Within HSEsol, TaW2CN2 (Cm, monoclinic) is found to have a cell volume per atom of 10.2 Å³/atom. Within SOGGA, SnB2TiSe6 (R-3, rhombohedral) is found to have a G_Hill of 21.90 GPa, a polycrystalline Young's modulus (Hill) of 57.24 GPa, an elastic constant C11 of 107.0 GPa, an elastic constant C12 of 44.07 GPa, an elastic constant C13 of 36.74 GPa and an elastic constant C33 of 45.32 GPa. Zr3Sc2Zn (P4/mmm, tetragonal) was studied in LDA, where its N(E) within ~0.2 eV of EF equals 1.064 states/eV per atom. Within HSE, RuAsS (P2_1/c, monoclinic) (at the lattice parameters of RuAsSe) is found to have a calculated lowest direct bandgap of 1.856 eV.